Compound; Symmetry; Case; Method; Remark; Result
Si on Ga's site with added H near the interface of Si3N4 on the polar faces of GaN; -; depth 5.9 Å in the GaN, Ga-polar (0001) face against Si3N4, interface 1; HSE06 hybrid DFT; "one site in one model; a metastable level; the passivant doesn't stay bonded at the defect; this method missed its lab check"; "thermodynamic charge transition level ε(+2/+1) referenced to the GaN valence band maximum 2.81 eV; thermodynamic charge transition level ε(+1/0) referenced to the GaN valence band maximum 2.05 eV"
a-InGaZnO4 (cooling rate 270 K/ps); -; "O atom (neighbours Zn at 1.93 Å (which has 3 O), Zn at 2.02 Å (4 O), In at 2.10 Å (5 O), In at 2.25 Å (6 O); 2.25 Å from the defect) at an O vacancy (charge +2; the missing O was bonded to 1 In and 3 Zn; nearest metals Zn at 1.9 Å, Zn at 2.1 Å, In at 2.6 Å, Zn at 2.9 Å and Ga at 3.3 Å)"; r²SCAN with half a core hole; "such values missed their lab check; a learned potential made the glass; includes a lasting rearrangement of the glass"; "O K-edge onset energy relative to that of the same atom in the defect-free cell 0.38 eV; O K-edge absorption centroid shift relative to the same atom without the defect 0.33 eV"
4-atom Ni cluster on CH3-terminated Si(111), with one CH3 per top-layer Si atom; -; best structure from the search, no reaction with the substrate; rev-vdW-DF2; "the same calculation in r2SCAN+rVV10 missed its lab check; an atom lies within the surface; may include a change of the surface itself; the lowest form lies wholly beneath the top layer; the flat form isn't level"; E_(N−1) + E1 − EN (adsorbed clusters and isolated adatom) 0.63 eV
aqueous reaction of HF with Si(NH2)2(OH)–NHSiH3 (a molecular model of silicon nitride) to cleave the Si–N linkage; -; 4 extra explicit H2O, [etchant] = 1 M, associative alternative to the lowest pathway found; LC-ωPBE-D3(BJ)/SMD//B3LYP-D4; "this method missed its lab check; ωB97M-V's Si-N barriers are far below those from measured etch rates"; activation free energy at 25 °C (largest rise from the reactants or any earlier minimum) 51.4 kJ/mol
reaction Hf(CH3O)(MeCp)2(CH3)(NH3)* → Hf(CH3O)(MeCp)2(CH3)* + NH3* on Hf/N-terminated HfN(100); -; -; harmonic transition-state theory on RPBE//rev-vdW-DF2; "the barrier may be far too high, as the path may not begin at the reactant's lowest pose; only an estimate, as no saddle converged"; "log10 of the rate constant of the forward reaction in s⁻¹ at 200 °C 6.6; log10 of the rate constant of the forward reaction in s⁻¹ at 300 °C 7.8; log10 of the rate constant of the forward reaction in s⁻¹ at 400 °C 8.7; common logarithm of the rate constant of the back reaction in s⁻¹ per site, at 300 °C and unit coverages 0.2"
single titanium adatom at an A-type step, with its square microfacet, on Ag(111); -; -; DFT (PBEsol); "the same calculation in r2SCAN+rVV10 missed its lab check on barriers; the adatom is metastable, as it's lower once it enters or rearranges the surface"; "migration barrier on the upper terrace, by hopping 0.009 eV; migration barrier along the step bottom, by hopping 0.339 eV; activation energy for hopping down over the step edge, starting at the upper edge 0.774 eV; Schwoebel barrier for hopping over the step edge (descent saddle less terrace saddle) 0.765 eV; step-descent barrier by exchange, from the upper step edge 0.187 eV; Ehrlich–Schwöbel barrier via atomic exchange (saddle-point energy at the step minus that on the terrace) 0.178 eV"
hydroxylated α-Al2O3(0001), with 15.3 bridging OH per nm²; -; "band of the bend of OH bonded to two Al (the highest in wavenumber of 3 such; one mode per cell) at the reacting site after the step O-H* + (O)2MoF4* → (O)3MoF3* + HF (earlier: MoF6 binds at O-H and loses F as HF, then the grafted group loses F as HF to another O-H), 1.4 nm² cell"; DFT (PBEsol); "not checked against measurements; the product may have lower forms; rough, from few k-points"; in-plane IR intensity per cell (x + y) 51 km/mol
amorphous Ga-Zn-O with Ga:Zn = 1:1; -; "O atom (bonded to 1 Ga and 2 Zn; 2.89 Å from the defect) at interstitial H (charge +1; as a hydroxyl; nearest metals Zn at 2.4 Å, Zn at 2.4 Å, Zn at 2.6 Å, Ga at 2.7 Å and Zn at 2.7 Å)"; LAK on r²SCAN geometries; "such values missed their lab check; a learned potential made the glass; includes a lasting rearrangement of the glass"; C_Q (e²qQ/h) of ¹⁷O 4.87 MHz
reaction ZrCp2Cl* + AlH3Cl* → ZrHCp2Cl* + AlH2Cl* on Al-terminated D023-ZrAl3(110); -; -; harmonic transition-state theory on optB88-vdW//rev-vdW-DF2; "the same calculation in rev-vdW-DF2 missed its lab check on barriers; the path may rise further; the barrier may be far too high, as the path may not begin at the reactant's lowest pose; only an estimate, as no saddle converged; further bonds break past the saddle"; "common logarithm of the rate constant of the forward reaction in s⁻¹ per site, at 200 °C and unit coverages 5.5; common logarithm of the rate constant of the forward reaction in s⁻¹ per site, at 300 °C and unit coverages 6.9; common logarithm of the rate constant of the forward reaction in s⁻¹ per site, at 400 °C and unit coverages 7.8; common logarithm of the rate constant of the back reaction in s⁻¹ per site, at 300 °C and unit coverages 2.4"
oxygen interstitial close to the amorphous Al2O3/amorphous SiO2 interface; -; distance to interface 2 = 0.1 Å, in a-SiO2, local coordination 1 Al + 1 O at q = +1, 3 Al at q = -2; HISS; "one site in one model; shallow levels aren't counted"; "stable charge state at the a-Al2O3 VBM 1 e; q at EF = E_CBM of amorphous Al2O3 -2 e"
free-standing (0001) film of 4 cation layers cut from hexagonal (P-3m1) La2O3; -; hkl for a 3.9 × 3.9 × 6.1 Å cell, 2×2 in-plane cell, +3 NH3 per face per 53 Å²; PBEsol on r²SCAN+rVV10 geometries; "not checked against measurements; sensitive to the arrangement of H"; absolute difference in E_vac between the top and bottom surfaces 0.01 eV
bare Cu(100); -; ordered monolayer of the phosphonic acid C11H23O3P (R-PO(OH)2 → RPO3H* + ½ H2, R = undec-10-enyl), 3.94 molecules per nm², 1 per cell; rev-vdW-DF2; not checked against measurements; "monolayer formation energy per molecule from the uncoated substrate and the vapor (negative values favorable) -2.45 eV; ΔE_rxn per unit area (vs uncoated surface + gas, negative if exothermic) -9.7 eV/nm²; φ (uncoated substrate) 4.82 eV"
amorphous Ga-Zn-O with Ga:Zn = 1:2; -; O atom (of those within 4 Å) whose 1s level changes most at an O vacancy (charge +2); r²SCAN with a full core hole; "such values missed their lab check; a learned potential made the glass; most sites include a lasting rearrangement of the glass"; "31-site average of the O K-shell photoabsorption threshold Eth (0.25 Mb crossing, 1 eV smearing, calibrated to the experimental ZnO peak position) 532.19 eV; 31-site minimum of the O K-shell photoabsorption threshold Eth (0.25 Mb crossing, 1 eV smearing, calibrated to the experimental ZnO peak position) 530.85 eV; highest O K-edge XAS onset energy among 31 sites (at a cross section of 0.25 Mb, broadened by 1 eV, aligned to the experimental ZnO peak) 533.05 eV; 1σ(E_onset) for O K-edge absorption over 31 sites 0.49 eV; average O K-edge NEXAFS onset energy (5 sites each bonded to 2 Ga and 1 Zn, 0.25 Mb cross-section criterion, 1 eV broadening, aligned using the experimental ZnO peak) 532.42 eV; average O K-edge NEXAFS onset energy (4 sites each bonded to 2 Ga and 2 Zn, 0.25 Mb cross-section criterion, 1 eV broadening, aligned using the experimental ZnO peak) 532.59 eV"
reaction Rh(MeCp)(chd)* → Rh(cyclo[C(CH2)CHCHCHCH])(chd)* + H* on Rh(211) precovered with 11.2 H per nm²; -; 1.78 nm² cell, chd: 1,3-cyclohexadiene; harmonic transition-state theory on RPBE//rev-vdW-DF2; "the saddle has no imaginary mode on a rigid slab; may be too fast, as any rise to the separated fragments isn't counted"; log10 γ (reaction probability per gas-phase collision with the surface, no blocking by the layer, 300 °C) -21.4
loss of N(CH3)2 from Al(N(CH3)2)2(EtCp)* to give Al(N(CH3)2)(EtCp)* and N(CH3)2* on the Al termination of RuAl(100); -; -; harmonic transition-state theory on optB88-vdW//rev-vdW-DF2; "the same calculation in rev-vdW-DF2 missed its lab check on barriers; an adsorbate's ring lies on the surface, and has nearly left its metal"; "log10 of the rate constant of the forward reaction in s⁻¹ at 200 °C 4.5; log10 of the rate constant of the forward reaction in s⁻¹ at 300 °C 6.1; log10 of the rate constant of the forward reaction in s⁻¹ at 400 °C 7.2"
Re substituted at the Cu position in non-crystalline Cu50Zr50; -; site-averaged; r2SCAN meta-GGA; "not checked against measurements; a learned potential made the glass"; substitutional energy with respect to bulk rhenium and bulk copper 0.23 eV
amorphous In-Ga-O with In:Ga = 1:1; -; O atom (bonded to 2 In and 1 Ga at 1.86 to 2.27 Å), defect-free, melt-quenched sample 5; HSE06 on r²SCAN geometries; "such values missed their lab check; a learned potential made the glass"; C_Q (e²qQ/h) of ¹⁷O 5.34 MHz
amorphous HfSiO4; -; reaction Hf-O + CH3OH → Hf-OCH3 + H-O of one molecule with one Hf-O bond, at one 2.02 Å bond picked as typical, with the attacked Hf bonded to 6 O, and the leaving O to 3 Hf at angles of 113° and 147° to the bond; rev-vdW-DF2 on r²SCAN+rVV10 geometries; "the same calculation in r2SCAN+rVV10 missed its lab check on reaction energies; a learned potential made the glass; other bonds change too; the search is unsure in glasses with a metal; the attacked bond doesn't fully break"; ΔrE relative to the infinitely separated molecule and glass, negative if exoergic 0.71 eV
Ge_Ga substituent at a Ga dangling-bond site with three N back-bonds near the SiO2/polar-GaN interfaces; -; depth 0.6 Å in the GaN, Ga-polar (0001) face against SiO2, interface 1; HSE06 hybrid DFT; one site in one model; "total spin magnetization in charge state -1 1 μ_B; closest-neighbor bond length of the Ge atom, to N, charge state -1 2.007 Å; intrinsic atomic orbital (IAO) partial charge of Ge in charge state -1 0.64 e; largest atomic Hirshfeld spin population, on Ga, charge state -1 0.51 μ_B"
the reaction Al(N(CH3)2)(iPr-amd)* → Al(N(CH3)2)* + iPr-amd* on Al/Cu-terminated θ-CuAl2(101); -; iPr-amd: N,N'-diisopropylacetamidinate; harmonic transition-state theory on rev-vdW-DF2; "this method missed its lab check on barriers; the saddle has no imaginary mode on a rigid slab; the surface itself rearranges; the barrier may be too low, as DFT didn't follow the whole path; DFT didn't follow the whole path"; "log10 of the rate constant of the forward reaction in s⁻¹ at 200 °C -4.2; log10 of the rate constant of the forward reaction in s⁻¹ at 300 °C -1.3; log10 of the rate constant of the forward reaction in s⁻¹ at 400 °C 0.7; common logarithm of the rate constant of the back reaction in s⁻¹ per site, at 300 °C and unit coverages 3.3"
o-HfO2; Pca2_1; Mn interstitial defect; r²SCAN with HSE06 band edges; "a lower state may be missing; less sure for a partly filled d or f shell; an unsure finite-size correction; the host's gap may be too narrow"; "(3+/4+) CTL above the VBM 1.95 eV; (3+/4+) CTL below the CBM 4.13 eV"
alpha-quartz SiO2; P3221; interstitial Ir, charge 0, spin 1/2, about C1 symmetry, nucleus: Ir with 2 O at 1.97 to 2.11 Å and 1 Si at 2.25 Å, part of the defect and with the most spin; HSE06 hybrid DFT; "transition-metal guests' couplings missed their lab check; much of the isotropic part may be the PAW potential's error; the PAW potential made test molecules' isotropic parts too large; the orbital term is left out, and may be large; the isotropic part lacks core polarization; in a test radical the isotropic part was over 25% off the all-electron value"; isotropic ¹⁹³Ir hyperfine coupling a 323 MHz
layer of (100)-oriented o-Hf0.5Zr0.5O2 with an amorphous SiO2 underlayer; -; "added N atom (bonded to 1 O at 1.21 Å and 1 Hf at 2.16 Å with an angle of 162°; 0.1 Å into the orthorhombic Hf0.5Zr0.5O2 from the interface) at an O vacancy with added N (charge +3; spin moment 2 μB; 0.1 Å into the orthorhombic Hf0.5Zr0.5O2 from the interface) in a stack"; HSE06 hybrid DFT; "one small model of the interface; the alloy is an ordered stand-in; includes a wider rearrangement of the stack; atoms move off their sites"; ground-state IAO charge of N -0.17 e
orthorhombic (Pca2_1) Hf0.5Zr0.5O2(001) ferroelectric capacitor with Ta-terminated TaN(111) electrodes at zero bias; -; 8 cation planes thick, ordered alloy, rock-salt TaN strained to fit the film, abrupt single-domain model, polarization counted from cubic fluorite, with 1/2 O removed and 1/2 N added for each outermost cation at its top interface, polarized toward the top interface; spin-polarized r²SCAN+rVV10 on geometries relaxed without spin; "not checked against measurements; an electrode reconstructed; an electrode reconstructed in the reference capacitor; includes any change in the interface's reconstruction"; energy change from the stoichiometric interface (relative to O2 and N2 at 0 K, uncorrected) 2.30 eV per O replaced